First-principles data

1. body-centered cubic tantalum: GGA-PBEsol electron-phonon coupling constant λ 0.949, electrons' mean free path at 300 K 3.649 nm; vs expt.: electron–phonon coupling constant 0.69 (empirical, from tunnelling or Tc measurements)